Computed values

Compound  Case  Theory  Remark  Result
a-In–Ga–Zn–O with cation ratio In:Ga:Zn = 2:1:3  In atom (bonded to 5 O; 2.97 Å from the defect) at interstitial H (charge +1; as a hydroxyl; nearest metals Ga at 2.2 Å, Zn at 2.4 Å, Zn at 2.6 Å, Ga at 2.9 Å and In at 2.9 Å)  LAK on r2SCAN geometries  such values missed their lab check, which had only other elements; a learned potential made the glass  quadrupole coupling constant C_Q of ¹¹⁵In 171 MHz
amorphous InGaZnO4 (cooled at 3 K/ps)  In atom (bonded to 6 O; to 7 O without the defect; 2.60 Å from the defect) at interstitial H (charge +1; as a hydroxyl; nearest metals In at 2.6 Å, In at 2.6 Å, In at 2.6 Å, Zn at 2.7 Å and Zn at 3.0 Å)  HSE06 on r2SCAN geometries  such values missed their lab check, which had only other elements; a learned potential made the glass  quadrupole coupling constant C_Q of ¹¹⁵In -161 MHz
a-In–Ga–Zn–O with cation ratio In:Ga:Zn = 10:1:1  In atom (bonded to 6 O at 2.06 to 2.46 Å), defect-free, quenched sample 7  LAK on r2SCAN geometries  such values missed their lab check, which had only other elements; a learned potential made the glass  quadrupole coupling constant C_Q of ¹¹⁵In -293 MHz
a-In–Ga–Zn–O with cation ratio In:Ga:Zn = 4:1:1  In atom (bonded to 5 O at 2.03 to 2.53 Å), defect-free, quenched sample 7  r2SCAN with semicore states  such values missed their lab check, which had only other elements; a learned potential made the glass  quadrupole coupling constant C_Q of ¹¹⁵In 264 MHz
In₂O₃ (amorphous)  In atom (neighbours O at 2.08, 2.14, 2.26, 2.29 and 2.32 Å; H at 1.85 Å; nearest metal In at 3.04 Å; 1.85 Å from the defect) at an O vacancy holding one H (charge -1; as H on metal; the missing O was bonded to 4 In; nearest metals In at 1.9 Å, In at 2.2 Å, In at 2.4 Å, In at 2.4 Å and In at 3.4 Å)  LAK on r2SCAN geometries  such values missed their lab check, which had only other elements; a learned potential made the glass; it may ionize in a larger cell; metals trap two of the electrons, and in HSE06 such forms are almost never as stable as charge +1; includes a lasting rearrangement of the glass  quadrupole coupling constant C_Q of ¹¹⁵In -276 MHz; electric field gradient asymmetry parameter 0.57
a-In–Ga–Zn–O with cation ratio In:Ga:Zn = 2:3:1  In atom (bonded to 6 O at 2.08 to 2.41 Å) (the higher in coupling of 2 such), defect-free, quenched sample 5  LAK on r2SCAN geometries  such values missed their lab check, which had only other elements; a learned potential made the glass  quadrupole coupling constant C_Q of ¹¹⁵In 385 MHz
amorphous ternary oxide containing indium and zinc in a mole ratio of 5 to 1  In atom (bonded to 6 O and 1 H; to 6 O without the defect; 2.24 Å from the defect) at interstitial H (charge -1; as H on metal; nearest metals In at 1.8 Å, In at 2.2 Å, In at 2.8 Å, In at 3.0 Å and In at 3.3 Å)  r²SCAN  such values missed their lab check, which had only other elements; a learned potential made the glass; the structure isn't a minimum in HSE06; usually not the lowest form at this charge  quadrupole coupling constant C_Q of ¹¹⁵In -263 MHz; electric field gradient asymmetry parameter 0.83
a-In–Ga–Zn–O with cation ratio In:Ga:Zn = 3:2:1  In atom (bonded to 6 O; 3.85 Å from the defect) at an O vacancy holding two H (charge 0; as two H on metals; the missing O was bonded to 3 In and 1 Ga; nearest metals In at 2.1 Å, Ga at 2.2 Å, In at 2.4 Å, In at 2.4 Å and Ga at 3.7 Å)  LAK on r2SCAN geometries  such values missed their lab check, which had only other elements; a learned potential made the glass  quadrupole coupling constant C_Q of ¹¹⁵In -295 MHz